Computed values

| Compound | Space group | Theory | Remark | Result |
|---|---|---|---|---|
| K<sub>3</sub>Ta<sub>2</sub>O<sub>7</sub> | I4/mmm, no. 139 | r²SCAN | the magnetic order is undecided | maximum on-site magnetic moment 0.39 Bohr magnetons; μ<sub>0M</sub> 0.07 T; magnitude of the spin polarisation of the Fermi-level density of states 96 %; energy of the lowest non-ferromagnetic order relative to the ferromagnetic state 0.0 meV per magnetic atom |
| LaCoSb2 | P4/nmm | r²SCAN | - | maximum on-site magnetic moment 1.46 Bohr magnetons; μ<sub>0M</sub> 0.00 T; magnitude of the spin polarisation of the Fermi-level density of states 0.00 %; energy of the lowest non-ferromagnetic order relative to the ferromagnetic state -23 meV per magnetic atom |
| Ba<sub>3</sub>OsN<sub>3</sub> | P6<sub>3</sub>/m, no. 176 | r²SCAN | - | maximum on-site magnetic moment 0.50 Bohr magnetons; μ<sub>0M</sub> 0.00 T; energy of the lowest non-ferromagnetic order relative to the ferromagnetic state -52 meV per magnetic atom |
| ErCu6O8Cl | Fm-3m | r2SCAN+U | 4f moments left out | maximum on-site magnetic moment 0.53 Bohr magnetons; μ<sub>0M</sub> 0.24 T; magnitude of the spin polarisation of the Fermi-level density of states 100 %; energy of the lowest non-ferromagnetic order relative to the ferromagnetic state 19 meV per magnetic atom |
| CrZrO<sub>4</sub> | I4<sub>1</sub>/amd, no. 141 | r2SCAN+U | - | maximum on-site magnetic moment 2.04 Bohr magnetons; μ<sub>0M</sub> 0.39 T; energy of the lowest non-ferromagnetic order relative to the ferromagnetic state 3 meV per magnetic atom |
| Ni<sub>8</sub>Rh<sub>3</sub> | C2/m, no. 12 | r²SCAN | - | maximum on-site magnetic moment 0.97 Bohr magnetons; μ<sub>0M</sub> 0.84 T; magnitude of the spin polarisation of the Fermi-level density of states 62 %; energy of the lowest non-ferromagnetic order relative to the ferromagnetic state 81 meV per magnetic atom |
| CuMgO2 | C2/m | r²SCAN | - | maximum on-site magnetic moment 0.66 Bohr magnetons; μ<sub>0M</sub> 0.00 T; energy of the lowest non-ferromagnetic order relative to the ferromagnetic state -8 meV per magnetic atom |
| Na<sub>2</sub>Ni<sub>7</sub>O<sub>14</sub> | P-1, no. 2 | r2SCAN+U | - | maximum on-site magnetic moment 0.93 Bohr magnetons; μ<sub>0M</sub> 0.00 T; energy of the lowest non-ferromagnetic order relative to the ferromagnetic state -5 meV per magnetic atom |
| LiGdTe<sub>2</sub> | P3m1, no. 156 | r²SCAN | the magnetic order is undecided | maximum on-site magnetic moment 7.02 Bohr magnetons; μ<sub>0M</sub> 0.63 T; energy of the lowest non-ferromagnetic order relative to the ferromagnetic state -1 meV per magnetic atom |
| SrCoRuO<sub>5</sub> | C2/c, no. 15 | r²SCAN | - | maximum on-site magnetic moment 2.57 Bohr magnetons; μ<sub>0M</sub> 0.11 T |
| NiVO<sub>4</sub> | C2/c, no. 15 | r²SCAN | - | maximum on-site magnetic moment 0.89 Bohr magnetons; μ<sub>0M</sub> 0.00 T; energy of the lowest non-ferromagnetic order relative to the ferromagnetic state -2 meV per magnetic atom |
| Ce<sub>3</sub>SbTe<sub>2</sub> | Immm, no. 71 | r2SCAN+rVV10 | - | maximum on-site magnetic moment 1.12 Bohr magnetons; μ<sub>0M</sub> 0.00 T; magnitude of the spin polarisation of the Fermi-level density of states 0.00 %; energy of the lowest non-ferromagnetic order relative to the ferromagnetic state -32 meV per magnetic atom |
| Ti<sub>2</sub>Si<sub>2</sub>O<sub>7</sub> | C2/m, no. 12 | r²SCAN | - | maximum on-site magnetic moment 0.69 Bohr magnetons; μ<sub>0M</sub> 0.00 T; energy of the lowest non-ferromagnetic order relative to the ferromagnetic state -2 meV per magnetic atom |
| Mn3Pd | P-4m2 | r²SCAN | - | maximum on-site magnetic moment 3.97 Bohr magnetons; μ<sub>0M</sub> 0.00 T; magnitude of the spin polarisation of the Fermi-level density of states 0.00 %; energy of the lowest non-ferromagnetic order relative to the ferromagnetic state -191 meV per magnetic atom |
| Ba<sub>3</sub>Sc<sub>2</sub>O<sub>7</sub> | I4/mmm, no. 139 | r²SCAN | the magnetic order is undecided | maximum on-site magnetic moment 0.38 Bohr magnetons; μ<sub>0M</sub> 0.12 T; magnitude of the spin polarisation of the Fermi-level density of states 100 %; energy of the lowest non-ferromagnetic order relative to the ferromagnetic state 3 meV per magnetic atom |
| Th<sub>3</sub>Mn | Cmcm, no. 63 | r²SCAN | - | maximum on-site magnetic moment 3.68 Bohr magnetons; μ<sub>0M</sub> 0.00 T; magnitude of the spin polarisation of the Fermi-level density of states 0.00 %; energy of the lowest non-ferromagnetic order relative to the ferromagnetic state -10 meV per magnetic atom |
| Lu3ZrO | Pm-3m | r2SCAN+rVV10 | - | maximum on-site magnetic moment 0.96 Bohr magnetons; μ<sub>0M</sub> 0.00 T; magnitude of the spin polarisation of the Fermi-level density of states 0.00 %; energy of the lowest non-ferromagnetic order relative to the ferromagnetic state -43 meV per magnetic atom |
| Ba<sub>2</sub>Mn<sub>2</sub>Bi<sub>2</sub>O | P6<sub>3</sub>/mmc, no. 194 | r²SCAN | - | maximum on-site magnetic moment 3.68 Bohr magnetons; μ<sub>0M</sub> 0.00 T; energy of the lowest non-ferromagnetic order relative to the ferromagnetic state -91 meV per magnetic atom |
| TmFeH<sub>4</sub> | Cmcm, no. 63 | r²SCAN | 4f moments left out | maximum on-site magnetic moment 0.83 Bohr magnetons; μ<sub>0M</sub> 0.25 T; magnitude of the spin polarisation of the Fermi-level density of states 100 %; energy of the lowest non-ferromagnetic order relative to the ferromagnetic state 9 meV per magnetic atom |
| VFeP | Pnma, no. 62 | r²SCAN | - | maximum on-site magnetic moment 0.66 Bohr magnetons; μ<sub>0M</sub> 0.00 T; magnitude of the spin polarisation of the Fermi-level density of states 0.00 %; energy of the lowest non-ferromagnetic order relative to the ferromagnetic state -7 meV per magnetic atom |
| pyrochlore Gd<sub>2</sub>Hf<sub>2</sub>O<sub>7</sub> | - | r²SCAN | - | maximum on-site magnetic moment 6.86 Bohr magnetons; μ<sub>0M</sub> 0.00 T; energy of the lowest non-ferromagnetic order relative to the ferromagnetic state -2 meV per magnetic atom |
| SmCo₂Ge₂ | I4/mmm | r²SCAN | 4f moments left out | maximum on-site magnetic moment 1.02 Bohr magnetons; μ<sub>0M</sub> 0.00 T; magnitude of the spin polarisation of the Fermi-level density of states 0.00 %; energy of the lowest non-ferromagnetic order relative to the ferromagnetic state -48 meV per magnetic atom |
| CaMnPF | P4/nmm | r²SCAN | - | maximum on-site magnetic moment 3.61 Bohr magnetons; μ<sub>0M</sub> 0.00 T; energy of the lowest non-ferromagnetic order relative to the ferromagnetic state -544 meV per magnetic atom |
| Sc2Zr3Ge4 | Pnma | r²SCAN | the magnetic order is undecided | maximum on-site magnetic moment 0.20 Bohr magnetons; μ<sub>0M</sub> 0.08 T; magnitude of the spin polarisation of the Fermi-level density of states 11 %; energy of the lowest non-ferromagnetic order relative to the ferromagnetic state 4 meV per magnetic atom |